Task: estimate the DFT-r2SCAN result for CaLa2Ni9 (R-3m).
Answer: average QTAIM charge of Ca 1.34 e, average QTAIM charge of La 1.16 e and average QTAIM charge of Ni -0.41 e

Task: estimate the DFT-r2SCAN result for NiPd₄Ag₂ (Cmmm).
Answer: average QTAIM charge of Ni 0.36 e, average QTAIM charge of Pd -0.13 e and average QTAIM charge of Ag 0.08 e

Task: estimate the r2SCAN+U result for Sr₂CaCu₆(BO₃)₆ (C2).
Answer: average QTAIM charge of Sr 1.69 e, average QTAIM charge of Ca 1.68 e, average QTAIM charge of Cu 1.19 e, average QTAIM charge of B 2.41 e and average QTAIM charge of O -1.48 e

Q: What does r2SCAN+rVV10 give for Ba₃Au₃As₂ (Cmcm)?
A: The average QTAIM charge of Ba is 1.35 e, the average QTAIM charge of Au is -0.77 e and the average QTAIM charge of As is -0.88 e.

Task: estimate the r2SCAN+rVV10 result for C₁₀H₁₄Cl₂MnN₂O₂ (P1̄).
Answer: average QTAIM charge of N -1.37 e, average QTAIM charge of H 0.23 e, average QTAIM charge of Mn 1.52 e, average QTAIM charge of C 0.20 e, average QTAIM charge of O -1.26 e and average QTAIM charge of Cl -0.76 e

Q: What does DFT-r2SCAN give for RuPdAl2 (Fm-3m)?
A: The average QTAIM charge of Ru is -2.23 e, the average QTAIM charge of Pd is -1.79 e and the average QTAIM charge of Al is 2.01 e.

Task: estimate the r2SCAN+U result for NaDyNiWO₆ (P2₁).
Answer: average QTAIM charge of Na 0.89 e, average QTAIM charge of Dy 2.22 e, average QTAIM charge of Ni 1.38 e, average QTAIM charge of W 3.16 e and average QTAIM charge of O -1.27 e

Q: What does DFT-r2SCAN give for ErPd₃S₄ (Pm3̄n)?
A: The average QTAIM charge of Er is 2.03 e, the average QTAIM charge of Pd is 0.30 e and the average QTAIM charge of S is -0.73 e.

Task: estimate the DFT-r2SCAN result for CaLa₁₂Ni₆ (Im3̄).
Answer: average QTAIM charge of Ca 0.77 e, average QTAIM charge of La 0.66 e and average QTAIM charge of Ni -1.37 e

Q: What does DFT-r2SCAN give for Pd3CuAl (Cmcm)?
A: The average QTAIM charge of Pd is -0.70 e, the average QTAIM charge of Cu is 0.19 e and the average QTAIM charge of Al is 1.92 e.

Task: estimate the DFT-r2SCAN result for CaLa₄Zn₅ (P4/mmm).
Answer: average QTAIM charge of Ca 1.30 e, average QTAIM charge of La 1.11 e and average QTAIM charge of Zn -1.15 e

Task: estimate the r2SCAN+rVV10 result for CeAgTeSe (R3̄m).
Answer: average QTAIM charge of Ag 0.19 e, average QTAIM charge of Ce 1.76 e, average QTAIM charge of Te -0.79 e and average QTAIM charge of Se -1.16 e

Task: estimate the DFT-r2SCAN result for Gd4N2Se2S (C2/m).
Answer: average QTAIM charge of Gd 1.89 e, average QTAIM charge of N -1.74 e, average QTAIM charge of Se -1.34 e and average QTAIM charge of S -1.39 e

Q: What does DFT-r2SCAN give for Y₂Ir₃AuGe₄ (P4̄m2)?
A: The average QTAIM charge of Y is 1.82 e, the average QTAIM charge of Ir is -1.30 e, the average QTAIM charge of Au is -0.69 e and the average QTAIM charge of Ge is 0.24 e.

Task: estimate the DFT-r2SCAN result for TiSb(PO₄)₃ (R3c).
Answer: average QTAIM charge of Ti 2.50 e, average QTAIM charge of Sb 3.34 e, average QTAIM charge of P 3.93 e and average QTAIM charge of O -1.47 e

Q: What does r2SCAN+rVV10 give for C₈H₁₄MgN₄O₈ (P2₁/c)?
A: The average QTAIM charge of Mg is 1.78 e, the average QTAIM charge of C is 0.94 e, the average QTAIM charge of O is -1.31 e, the average QTAIM charge of N is -1.34 e and the average QTAIM charge of H is 0.47 e.